First-principles data

We ran r²SCAN on bismuth sulfate (C2/c) and found that its r2SCAN band gap without spin-orbit coupling is 4.83 eV. We ran r²SCAN on PdAsSe (P2$_{1}$3) and found that its N(E$_{F}$) is 0.52 per eV per atom. We ran r²SCAN on Nb5Mo4Ir (P4/mmm) and found that its reflectivity at 450 nm is 55 %, its reflectivity at 550 nm is 60 %, its reflectivity at 633 nm is 65 % and its reflectivity at 650 nm is 66 %. We ran r²SCAN on NiInNbSe3 (P21/m) and found that its imaginary part of the interband dielectric function at 0.5 eV is 15, its imaginary part of the interband dielectric function at 0.75 eV is 8.2, its imaginary part of the interband dielectric function at 1 eV is 6.5, its imaginary part of the interband dielectric function at 1.25 eV is 9.4, its imaginary part of the interband dielectric function at 1.5 eV is 8.5 and its imaginary part of the interband dielectric function at 2 eV is 12. We ran r²SCAN on ZrVCu (Amm2) and found that its d$_{NN}$(V–V) is 2.48 Å, its d$_{NN}$(Cu–Cu) is 2.51 Å, its distance between the nearest vanadium and copper atoms is 2.52 Å, its distance between the nearest zirconium and copper atoms is 2.92 Å and its distance between the nearest zirconium and vanadium atoms is 2.95 Å. We ran r²SCAN on Ba$_{2}$Mg$_{3}$Ga$_{2}$ (C2/m) and found that its volume dependence of the magnetic moment, ∂ln m/∂ln V is 0.38 and its hydrostatic bulk modulus is 29.4 GPa. When Rb$_{3}$K$_{3}$MnBr$_{8}$ (R$\bar{3}$m) is calculated with r²SCAN+U+rVV10, the effective DOS N$_{v}$ (T = 300 K) is 7.1e+20 per cm³, the separation of the two highest valence bands in the VBM spin channel is 0.00 eV and the depth of the opposite-spin valence-band top below the VBM is 0.62 eV. We ran r²SCAN+U on TlCoGaO4 (Imma) and found that its magnetization M is 0.00 μ_B/atom. When ZrSe3 (P21/m) is calculated with r²SCAN+rVV10, the single-crystal elastic constant C11 is 99.3 GPa, the single-crystal elastic constant C12 is 18.7 GPa, the single-crystal elastic constant C13 is 9.7 GPa, the single-crystal elastic constant C22 is 133 GPa, the single-crystal elastic constant C23 is 16.7 GPa and the single-crystal elastic constant C33 is 49.4 GPa. We ran r²SCAN on Cu$_{2}$MnS$_{3}$ (C2/m) and found that its mean Bader charge on copper atoms is 0.56 e, its mean Bader charge on manganese atoms is 1.28 e and its mean Bader charge on sulfur atoms is -0.80 e. When BaGdO$_{3}$ (R$\bar{3}$c) is calculated with r²SCAN, the L* (CIELAB colour) is 65, the CIE 1976 a* coordinate is 13, the CIELAB b* (+ yellow, − blue) is 88 and the CIE 1976 a,b chroma is 89. We ran r²SCAN+rVV10 on BiSn$_{2}$S$_{4}$ (R$\bar{3}$m) and found that its imaginary part of the interband dielectric function at 0.5 eV is 16, its imaginary part of the interband dielectric function at 0.75 eV is 8.7, its imaginary part of the interband dielectric function at 1 eV is 2.1, its imaginary part of the interband dielectric function at 1.25 eV is 1.7, its imaginary part of the interband dielectric function at 1.5 eV is 3.6 and its imaginary part of the interband dielectric function at 2 eV is 11. When La6BiSb3Te2 (C2/m) is calculated with r²SCAN+rVV10, the occupation n_5d per La atom is 2.0, the occupation n_4f per La atom is 0.2, the barycentre of the filled part of the La 4f band referenced to the Fermi energy is -1.95 eV, the occupation n_6s per Bi atom is 1.6, the barycentre of the filled part of the Bi 6s band referenced to the Fermi energy is -10.74 eV and the occupation n_6p per Bi atom is 3.7. We ran r²SCAN on ScCrS$_{3}$ (R$\bar{3}$) and found that its magnetization M is 0.60 μ_B/atom. When NiRh$_{6}$Ir$_{5}$ (Cmmm) is calculated with r²SCAN, the mean Bader charge on nickel atoms is 0.23 e, the mean Bader charge on rhodium atoms is 0.07 e and the mean Bader charge on iridium atoms is -0.13 e. We ran r²SCAN on zirconium monosulfide (I4$_{1}$md) and found that its n-type DOS effective mass is 1.6 m₀, its conduction-band effective DOS at 300 K is 4.9e+19 per cm³, its energy separation between the two lowest conduction bands is 0.34 eV, its effective mass of holes is 0.16 m₀, its density-of-states mass m$_{d}$* for holes is 0.41 m₀ and its effective DOS N$_{v}$ (T = 300 K) is 6.5e+18 per cm³.